Compound & Case & Theory & Remark & Result \\
\hline
surface reaction Ti(CH$_{3}$)Cl$_{2}$_ads → Ti(CH$_{3}$)Cl_ads + Cl_ads on C54-type TiSi$_{2}$(131) terminated by both Si and Ti atoms (axis convention a < b < c) & - & rev-vdW-DF2 & - & d$_{TS}$(Ti-Cl), breaking bond 3.36 Å; abs(ν$_{imag}$) at the TS, rigid slab 71 cm^-1; net adsorbate charge at the transition state from Bader analysis -0.50 e; change in forward activation energy on including zero-point energy -0.01 eV \\
the reaction Ti(CH3)Cl3* → Ti(CH3)Cl2* + Cl* on Al-terminated Al3Ti(110) precovered with 3.6 CH3CH(CH2)CH3 per nm² & 1.4 nm² cell & rev-vdW-DF2 & the barrier may be too high, as the path starts above the reactants' lowest state; DFT didn't follow the whole path & d$_{TS}$(Ti-Cl), breaking bond 2.30 Å; abs(ν$_{imag}$) at the TS, rigid slab 8 cm^-1; change in forward activation energy on including zero-point energy -0.01 eV \\